## Mg₃Ag₃In₂ in No. 59
r2SCAN results
imaginary part of the dielectric constant due to interband transitions at 0.5 eV: 59
imaginary part of the dielectric constant due to interband transitions at 0.75 eV: 44
imaginary part of the dielectric constant due to interband transitions at 1 eV: 46
imaginary part of the dielectric constant due to interband transitions at 1.25 eV: 44
imaginary part of the dielectric constant due to interband transitions at 1.5 eV: 46
imaginary part of the dielectric constant due to interband transitions at 2 eV: 40

## ScNbMo₁₄ in No. 65
r2SCAN results
imaginary part of the dielectric constant due to interband transitions at 0.5 eV: 84
imaginary part of the dielectric constant due to interband transitions at 0.75 eV: 52
imaginary part of the dielectric constant due to interband transitions at 1 eV: 43
imaginary part of the dielectric constant due to interband transitions at 1.25 eV: 38
imaginary part of the dielectric constant due to interband transitions at 1.5 eV: 35
imaginary part of the dielectric constant due to interband transitions at 2 eV: 29

## Y₂ZrNiCu₂Al₃ in No. 38
r2SCAN results
imaginary part of the dielectric constant due to interband transitions at 0.5 eV: 60
imaginary part of the dielectric constant due to interband transitions at 0.75 eV: 35
imaginary part of the dielectric constant due to interband transitions at 1 eV: 27
imaginary part of the dielectric constant due to interband transitions at 1.25 eV: 24
imaginary part of the dielectric constant due to interband transitions at 1.5 eV: 22
imaginary part of the dielectric constant due to interband transitions at 2 eV: 19

## Nb₂WRh₉ in No. 123
r2SCAN results
imaginary part of the dielectric constant due to interband transitions at 0.5 eV: 14
imaginary part of the dielectric constant due to interband transitions at 0.75 eV: 37
imaginary part of the dielectric constant due to interband transitions at 1 eV: 46
imaginary part of the dielectric constant due to interband transitions at 1.25 eV: 38
imaginary part of the dielectric constant due to interband transitions at 1.5 eV: 53
imaginary part of the dielectric constant due to interband transitions at 2 eV: 44

## Ca₂Ni₄InGe₃ in No. 115
r2SCAN results
imaginary part of the dielectric constant due to interband transitions at 0.5 eV: 79
imaginary part of the dielectric constant due to interband transitions at 0.75 eV: 46
imaginary part of the dielectric constant due to interband transitions at 1 eV: 29
imaginary part of the dielectric constant due to interband transitions at 1.25 eV: 23
imaginary part of the dielectric constant due to interband transitions at 1.5 eV: 15
imaginary part of the dielectric constant due to interband transitions at 2 eV: 13

## Zn11In3 in Immm
r2SCAN results
imaginary part of the dielectric constant due to interband transitions at 0.5 eV: 214
imaginary part of the dielectric constant due to interband transitions at 0.75 eV: 115
imaginary part of the dielectric constant due to interband transitions at 1 eV: 69
imaginary part of the dielectric constant due to interband transitions at 1.25 eV: 38
imaginary part of the dielectric constant due to interband transitions at 1.5 eV: 25
imaginary part of the dielectric constant due to interband transitions at 2 eV: 14

## Ca4AlSn3 in I4/mcm
r2SCAN results
imaginary part of the dielectric constant due to interband transitions at 0.5 eV: 1.0
imaginary part of the dielectric constant due to interband transitions at 0.75 eV: 2.6
imaginary part of the dielectric constant due to interband transitions at 1 eV: 12
imaginary part of the dielectric constant due to interband transitions at 1.25 eV: 30
imaginary part of the dielectric constant due to interband transitions at 1.5 eV: 21
imaginary part of the dielectric constant due to interband transitions at 2 eV: 19

## Cu6ScO8 in Fm-3m
r2SCAN results
imaginary part of the dielectric constant due to interband transitions at 3 eV: 4.7
imaginary part of the dielectric constant due to interband transitions at 5 eV: 2.8

## Y₂Pt₇Al₁₂ in No. 174
r2SCAN results
imaginary part of the dielectric constant due to interband transitions at 3 eV: 13
imaginary part of the dielectric constant due to interband transitions at 5 eV: 8.2

## Y₂AsTe in No. 194
r²SCAN+rVV10 results
imaginary part of the dielectric constant due to interband transitions at 0.5 eV: 0.07
imaginary part of the dielectric constant due to interband transitions at 0.75 eV: 0.47
imaginary part of the dielectric constant due to interband transitions at 1 eV: 3.0
imaginary part of the dielectric constant due to interband transitions at 1.25 eV: 5.4
imaginary part of the dielectric constant due to interband transitions at 1.5 eV: 6.5
imaginary part of the dielectric constant due to interband transitions at 2 eV: 9.0

## HfTiAl in No. 194
r2SCAN results
imaginary part of the dielectric constant due to interband transitions at 3 eV: 16
imaginary part of the dielectric constant due to interband transitions at 5 eV: 7.4

## Fe₄CoSiB₂ in No. 140
r2SCAN results
imaginary part of the dielectric constant due to interband transitions at 3 eV: 11
imaginary part of the dielectric constant due to interband transitions at 5 eV: 7.6